Calculated properties

Compound  Symmetry  System  Theory  Result
Ti₄Co  Ibam, no. 72  -  MACE-MPA-0 (machine-learned potential)  mean atomic volume 15.4 Å3/atom
CaSnCl₆  P312, no. 149  -  N12-SX  calculated energy band gap 3.95 eV
Al₃GaBP₅  Cm, no. 8  +2% strain along [001], no Poisson relaxation  PBEsol  calculated direct band gap 0.999 eV
Ga₂Al₄P₅As  Cm, no. 8  -  GFN1-xTB (tight binding)  GH 36.59 GPa; aggregate Young's modulus Y (VRH) 92.69 GPa; VRH Poisson's ratio 0.267; theoretical Vickers hardness (Hv, empirical model) 5.526 GPa; polycrystalline longitudinal elastic wave velocity vl 6.161 km s⁻¹; transverse sound velocity vt of the polycrystalline aggregate 3.476 km s⁻¹